[PET-MAD-S 1.6 (machine-learned potential)] Hg2Se5Zn3 in R3m (remark: without LO-TO splitting): ω_max(Γ) = 229 cm-1
[PET-OMat-S+D3(BJ) (machine-learned potential)] chalcopyrite copper aluminium diselenide in I-42d: direction-averaged lattice contribution to the thermal conductivity at 300 K = 4.737 W/mK, κL perpendicular to c at 300 K = 4.739 W/mK, κL,c(300 K) = 4.733 W/mK, lattice thermal conductivity (κxx + κyy + κzz)/3 at 300 K with one isotope per element = 4.778 W/mK
[HSE06] Bi2Ca2SSr2 in I4/mmm, uniaxial strain ∥ [001]: -4.5%, transverse dimensions constant (remark: without LO-TO splitting): ω_max(Γ) = 390 cm-1
[PET-OMat-S (machine-learned potential)] Cl4Cu2Zn in P-42m: volume per atom = 22.3 Å^3/atom
[r2SCAN] InP2Rb3 in Ibam, at the lattice parameters of K3InP2: computed band gap Eg = 1.26 eV
[optPBE-vdW] CaCu2SiS4 in I-42m: computed smallest valence-to-conduction band gap at the same k-point = 1.907 eV
[PBEsol] Fe9Zn2Cd in Cmmm (remark: doubtful): volume per atom = 11.5 Å^3/atom
[r2SCAN] Be2CdSSe3Te2Zn3 in P1: Γ-point frequency of the computational cell's topmost phonon branch = 488.2 cm-1, excess enthalpy over a mechanical mixture of P1 Be2Zn3CdSe4Te2 and P1 Be2Zn3CdS4Te2 = 2.007 meV/atom
[LDA] cubic Laves phase Cr2Nb: DOS near EF (about ±0.4 eV) = 1.139 states/eV per atom
[PBEsol] Co2GeZn2 in P-3m1: DOS near EF (about ±0.2 eV) = 0.616 states/eV per atom, shear modulus (VRH average) = 61.88 GPa, Young's modulus (Voigt–Reuss–Hill average) = 163.3 GPa, second-order elastic constant C11 = 255.9 GPa, second-order elastic constant C12 = 132.4 GPa, second-order elastic constant C13 = 76.81 GPa
[r2SCAN] GeSY2 in R-3m: volume per atom = 23.6 Å^3/atom
[BLYP] BaNOY in P4/mmm: formation energy = -2.11 eV per atom
[r2SCAN] AlNb3Ru4 in Cmmm: DOS near EF (about ±0.2 eV) = 0.725 states/eV per atom
[PBEsol] zircon-type lutetium orthovanadate in I41/amd, (001) in-plane biaxial strain of +1.6%: total energy per atom referenced to zero strain = 5.126 meV/atom, mean in-plane stress σ∥ (positive = tensile) = 3.923 GPa
[PBEsol] Rh6TaW in P-6m2: volume per atom = 14.0 Å^3/atom
[r²SCAN+SOC] C6NbTi5 in P-3m1, +1.5% [0001] uniaxial strain: DOS near EF (about ±0.4 eV) = 0.205 states/eV per atom, total energy per atom referenced to zero strain = 3.488 meV/atom, σ_uniaxial (tensile > 0) = 7.119 GPa
[LDA] S3Se2TeZn6 in P-4m2: electron band mass = 0.12 m0
[PET-OMAD-S (machine-learned potential)] CdMg5Sn2Zn4 in I4/mmm: volume per atom = 19.2 Å^3/atom
[PBEsol] NbAgCo3Ni in R3m, +1.5% biaxial strain in the (0001) plane, other dimensions held: magnetic moment = 0.42 Bohr magnetons per atom
[rev-vdW-DF2] MgPd2Pt2 in Immm, at the lattice parameters of Pt2Pd2Zn: DOS near EF (about ±0.2 eV) = 0.971 states/eV per atom
[optPBE-vdW] CdMgSe3Zn in Imm2: formation energy = -0.88 eV per atom
[rev-vdW-DF2] 2H-indium(III) arsenide, +1.6% [0001] uniaxial strain: total energy per atom referenced to zero strain = 1.991 meV/atom, σ_uniaxial (tensile > 0) = 1.369 GPa
[HLE17] GeO4Ti in I-4m2, (001) in-plane biaxial strain of +1%: computed smallest valence-to-conduction band gap at the same k-point = 2.542 eV
[PBEsol] LaScAsTe in R3m: formation energy = -1.46 eV per atom